{"formula": "orthorhombic Co3Fe", "sg": "Pmm2, no. 25", "case": "biaxial ε_∥ = +1%, (001) plane", "xc": "DFT (PBEsol)", "distance from Co to its farthest first-shell neighbor [Å]": 2.513, "ε_⊥ (normal to the (001) plane) [%]": -0.904}
{"formula": "Fe4CoNi", "sg": "Amm2", "xc": "DFT (PBE)", "distance from Co to its farthest first-shell neighbor [Å]": 2.901}